{"formula": "KCoNiIn9", "sg": "P-6m2", "case": "+2.4% biaxial strain in the (10-10) plane", "xc": "GGA-PBE", "E(ε) − E(0) [meV atom⁻¹]": 6.370, "average in-plane stress (σ_xx + σ_yy)/2 (tensile > 0) [GPa]": 1.686}
{"formula": "orthorhombic Sn4Ir", "sg": "Ccce", "case": "(001) in-plane biaxial strain of +0.75%", "xc": "r²SCAN", "remark": "doubtful", "E(ε) − E(0) [meV atom⁻¹]": 1.291}
{"formula": "orthorhombic GaIn2AsSb2", "sg": "Pmn21", "case": "uniaxially strained by +2.4% along [100], zero transverse strain", "xc": "PET-OMat-S (machine-learned potential)", "E(ε) − E(0) [meV atom⁻¹]": 4.287, "uniaxial stress (tension positive) [GPa]": 1.752}
{"formula": "cubic TiBaO3", "sg": "Pm-3m", "case": "(001) in-plane biaxial strain of -1%", "xc": "rigid-ion Morse (force field)", "E(ε) − E(0) [meV atom⁻¹]": 1.723, "average in-plane stress (σ_xx + σ_yy)/2 (tensile > 0) [GPa]": -2.183}
{"formula": "hcp Co", "sg": "P63/mmc", "case": "+2% biaxial strain in the (0001) plane, other dimensions held", "xc": "MEAM (force field)", "E(ε) − E(0) [meV atom⁻¹]": 11.97, "average in-plane stress (σ_xx + σ_yy)/2 (tensile > 0) [GPa]": 8.246}
{"formula": "orthorhombic Co2VTiSi2", "sg": "Pmc21", "case": "under uniaxial strain of +2.4% in the [001] direction", "xc": "PET-OMat-S (machine-learned potential)", "E(ε) − E(0) [meV atom⁻¹]": 4.349, "uniaxial stress (tension positive) [GPa]": 4.756}
{"formula": "rutile TiO2", "sg": "P42/mnm", "case": "(001) in-plane biaxial strain of +1.5%", "xc": "MACE-MPA-0 (machine-learned potential)", "E(ε) − E(0) [meV atom⁻¹]": 4.735, "average in-plane stress (σ_xx + σ_yy)/2 (tensile > 0) [GPa]": 4.616}
{"formula": "WGe2", "sg": "I4/mmm", "case": "-0.75% uniaxial strain along [001]", "xc": "MACE-MPA-0 (machine-learned potential)", "E(ε) − E(0) [meV atom⁻¹]": 0.861, "uniaxial stress (tension positive) [GPa]": -2.400}
{"formula": "orthorhombic AlGaIn2Sb4", "sg": "Pmm2", "case": "under uniaxial strain of +1.5% in the [010] direction", "xc": "PET-MAD-S 1.6 (machine-learned potential)", "E(ε) − E(0) [meV atom⁻¹]": 1.358, "uniaxial stress (tension positive) [GPa]": 0.926}
{"formula": "orthorhombic KSbO3", "sg": "Pnma", "case": "(100) in-plane biaxial strain of +1.2%", "xc": "GGA-PBEsol", "E(ε) − E(0) [meV atom⁻¹]": 3.306, "average in-plane stress (σ_xx + σ_yy)/2 (tensile > 0) [GPa]": 3.690}
{"formula": "B1 ZnO", "case": "(001) in-plane biaxial strain of +1%", "xc": "GGA-PBEsol", "E(ε) − E(0) [meV atom⁻¹]": 1.217, "average in-plane stress (σ_xx + σ_yy)/2 (tensile > 0) [GPa]": 2.106}
{"formula": "orthorhombic NiPtCoFe", "sg": "Pmmm", "case": "(001) in-plane biaxial strain of -2%", "xc": "EAM (force field)", "E(ε) − E(0) [meV atom⁻¹]": 4.263, "average in-plane stress (σ_xx + σ_yy)/2 (tensile > 0) [GPa]": -3.127}